According to r²SCAN ΔSCF on r²SCAN+rVV10 geometries, a surface Zr atom (bonded to 7 O, and to O of the adsorbate; 1.5 Å below the adsorbate-free surface's top heavy atom) beside reacted tBuCOOH (split into C5H9O2 (on Zr) and H (on O)) on surface-hydroxylated m-ZrO2(-111) (4.5 OH_br/nm²) (adsorbate coverage of 0.75 per nm²) (remark: its lab check passed, but had no case like this; its calibration, in a metal, may not carry over; other products may be lower; less sure for a transition metal in a compound) has a core-level Zr 3d5/2 binding energy (from the vacuum level of the adsorbate-free surface, calibrated to one measured line) of 186.66 eV.
At the HSE06 on r²SCAN geometries level, a Zn atom (with a share of the trapped electrons; neighbours O at 1.97, 1.98 and 2.02 Å; nearest metal Zn at 2.34 Å; 3.72 Å from the defect) at interstitial H (charge -1; as a hydroxyl; nearest metals Zn at 2.4 Å, Zn at 2.5 Å, Ga at 2.8 Å, Ga at 2.9 Å and Zn at 2.9 Å) in amorphous In-Ga-Zn oxide (In:Ga:Zn = 1:3:6) (remark: such values missed their lab check; a learned potential made the glass; it may ionize in a larger cell; metals trap two of the electrons, and in HSE06 such forms are almost never as stable as charge +1) shows a quadrupole coupling C_Q of ⁶⁷Zn of 12.8 MHz and a field-gradient asymmetry η of 0.82.
At the B2GP-PLYP-D3(BJ)//ωB97X-D3(BJ) level, the gas-phase reaction e + In(SH) → In⁺ + SH + 2e (remark: not checked against measurements) shows a thermochemical threshold energy at 0 K of 8.96 eV.
At the CCSD(T)//ωB97X-D3(BJ) level, gaseous Co(C2H4) (name: (ethylene)cobalt) (remark: not checked against measurements; a ground state's spin is unsure) shows a vertical ionization energy of 6.16 eV, an adiabatic ionization energy of 6.21 eV, a vertical electron affinity of 0.52 eV, an adiabatic electron affinity of 0.56 eV and an anion vertical detachment energy of 0.57 eV.